First-principles data

Crystal	Symmetry	Method	Volume [Å³/atom]
FeBe$_3$	P6$_3$/mmc, hexagonal	r2SCAN	8.6
SrPd$_3$Ge$_2$	Imma, orthorhombic	r2SCAN	18.7
(POBr3)(P4O8)	P1	r2SCAN+D4	19.0
ThSbTe	P4/nmm, tetragonal	PBE	30.2